Calculated properties

A (100)-oriented surface of Fe1 Mn1 Si2 [No. 4] (13.3 Å film) was studied in DFT (r2SCAN), where its density of electronic states g(E) within roughly 0.2 eV on either side of the Fermi level equals 0.505 states/eV per atom, its near-E<sub>F</sub> spin polarization equals -45.56 % and its largest on-site spin moment equals 3.224 μ_B.
A (110)-oriented surface of Hf1 Mo1 Si4 [No. 123] (9.1 Å film) was studied in hybrid DFT (HSE06), where its calculated energy band gap equals 0.0 eV.
Within BEEF-vdW, a (110)-oriented surface of L21 TiFe<sub>2</sub>Si (4.0 Å film) (remark: doubtful) is found to have a work function of 4.4 eV.
A (10-10)-oriented surface of Co2 Cu1 Ti3 [No. 164] (3.6 Å film) was studied in SevenNet-l3i5 (machine-learned potential), where its surface formation energy equals 2.0 J/m^2.
Within r²SCAN+D3(BJ), Cs4Cu3AgO4 [Fmm2] is found to have a volume of 25 Å³/atom.
Within HSE03, Cr substituting for Si in C54 TiSi2 [Fddd] (1 in 24) is found to have a density of electronic states g(E) within roughly 0.4 eV on either side of the Fermi level of 0.339 states/eV per atom.
UCuSb2 [P4/nmm] was studied in BEEF-vdW, where its density of electronic states g(E) within roughly 0.2 eV on either side of the Fermi level equals 1.354 states/eV per atom, its near-E<sub>F</sub> spin polarization equals 80.74 % and its largest on-site spin moment equals 2.356 μ_B.
A (100)-oriented surface of Co1 H3 Sc1 [No. 63] (5.2 Å film) was studied in hybrid DFT (HSE06) (remark: doubtful), where its work function equals 2.6 eV.
A neutral Sb-site vacancy (next to 10 Zr) in Mn1 Sb5 Zr10 [No. 5] (32-atom cell, from the pure elements) was studied in DFT (r2SCAN), where its E<sub>form</sub> equals 4.4 eV.
Within TM, a C substitutional on Se in stannite CZTSe (1 in 16) is found to have a calculated ε(lowest unoccupied) − ε(highest occupied) of 0.000 eV.
A Cd substitutional on Cu in double perovskite Sr<sub>2</sub>IrCuO<sub>6</sub> (1 in 5) was studied in HISS (remark: not the ground state), where its net spin magnetization integrated over the cell equals 19 μ_B and its largest on-site spin moment equals 1.560 μ_B.
A Ge substitutional on Nb in D022 NbPd<sub>3</sub> [No. 139] (1 in 9) was studied in HSE12s, where its density of electronic states g(E) within roughly 0.4 eV on either side of the Fermi level equals 0.357 states/eV per atom.
Within HISS, a neutral Pd-site vacancy (site 5 of 7) in In3 Pd13 [No. 38] (32-atom cell) is found to have a density of electronic states g(E) within roughly 0.4 eV on either side of the Fermi level of 0.380 states/eV per atom.
Within PET-OMat-S (machine-learned potential), a Cd substitutional on Al in Al1 Fe1 Ga4 [No. 140] (1 in 4) is found to have a substitution energy E<sub>sub</sub> of 1.1 eV.
The (010) surface of TiBi2 [Fddd] (7.6 Å film) was studied in HISS, where its calculated energy band gap equals 0.0 eV.
Within DFT (r2SCAN), Al1 Ga7 Ge4 O20 [No. 3] (remark: doubtful) is found to have a direction-averaged hole mass m<sub>h</sub> (harmonic mean) of 3.631 m_e.
Within WC, a (100)-oriented surface of Al1 In4 N5 [No. 119] (6.9 Å film) (remark: doubtful: the cells may differ in a second way, such as a distortion that only some of them made, so their differences needn't come from the stated change) is found to have a calculated energy band gap of 0.6 eV.
The (010) surface of USi [Pnma] (7.0 Å film) was studied in DFT (r2SCAN) (remark: doubtful: it includes the strain energy of another functional's geometry), where its surface formation energy equals 1.1 J/m^2.
Within PET-OMat-S (machine-learned potential), Ag1 Cu1 H1 P1 S4 [No. 1] is found to have a formation enthalpy of -0.2 eV/atom.
A neutral Mo-site vacancy (site 1 of 2) in Mo2 S8 Ta1 V1 [No. 25] (24-atom cell) was studied in HSE06+D3(BJ), where its net spin magnetization integrated over the cell equals 0.002 μ_B and its largest on-site spin moment equals 0.587 μ_B.
Within DFT (r2SCAN), a neutral As vacancy (site 3 of 4) in In3Ga2As4Sb [Cm] (30-atom cell, from the pure elements) is found to have an E<sub>form</sub> of 2.9 eV.
Within DFT (PBEsol), a neutral Y-on-Al antisite in YAlSn2 [P4/mmm] (32-atom cell, from the pure elements) (remark: doubtful) is found to have an E<sub>form</sub> of -0.9 eV.
Mg5SSe4 [Immm] was studied in vdW-DF, where its calculated direct gap E<sub>g</sub>,dir equals 2.097 eV.
Cu4 O4 Sc2 Se3 Te1 Y2 [No. 107] was studied in DFT (PBEsol), where its formation enthalpy equals -1.9 eV/atom.
A (11-20)-oriented surface of Al1 C2 Nb4 P1 [No. 187] (6.4 Å film) was studied in SevenNet-0 (machine-learned potential), where its surface formation energy equals 2.2 J/m^2.
The (010) surface of SrAgBiSe3 [P21/m] (4.2 Å film) was studied in DFT (r2SCAN), where its surface formation energy equals 0.4 J/m^2.
A (001)-oriented surface of Pd8 Ti1 [No. 139] (7.7 Å film) was studied in MS-PBEl (remark: doubtful: it includes the strain energy of another functional's geometry), where its surface formation energy equals 1.8 J/m^2.
A (110)-oriented surface of Ru5 Y1 Zr4 [No. 123] (4.6 Å film) was studied in BEEF-vdW, where its density of electronic states g(E) within roughly 0.2 eV on either side of the Fermi level equals 0.820 states/eV per atom.
Within DFT (r2SCAN), neutral Zr on the Te site (site 2 of 2) in Te1 Zr2 [No. 12] (36-atom cell, Zr-rich) is found to have an E<sub>form</sub> of 1.7 eV.
Within SevenNet-0 (machine-learned potential), In5 La1 Mn1 [No. 123] is found to have a volume of 25 Å³/atom.
Within DFT (r2SCAN), Tl substituting for In in BiInO3 [R3c] (1 in 8) is found to have a cell parameter a of 5.883 angstrom, a c of 14.65 angstrom, a ⟨d<sub>NN</sub>⟩ (dopant site, 6-fold coordination) of 2.274 angstrom and a relative change in volume per atom of 0.959 %.
Y substituting for Pa in PaP2 [P4/nmm] (1 in 8) was studied in DFT (r2SCAN), where its cell parameter a equals 3.856 angstrom, its c equals 7.984 angstrom, its ⟨d<sub>NN</sub>⟩ (dopant site, 9-fold coordination) equals 2.965 angstrom and its relative change in volume per atom equals 1.162 %.